[r2SCAN+rVV10] anatase TiO2 with 3 Ti replaced by B plus 1 B interstitial per 12 f.u., lowest-energy config. found, stress σ = 0, s.g. P1 (remark: not checked against measurements): smallest of the lattice parameters a, b and c = 3.747 Å, intermediate lattice parameter = 3.790 Å, largest lattice constant = 9.744 Å, formula-unit volume = 34.58 Å^3, maximum displacement d_max from ideal sites = 1.29 Å